PET-OMAD-S (machine-learned potential) gives LiInSnTe3Se (P1, No. 1) a heat of formation of -0.4 eV atom⁻¹.
PBEsol gives Ti2Au (I4/mmm, No. 139) a heat of formation of -0.4 eV atom⁻¹.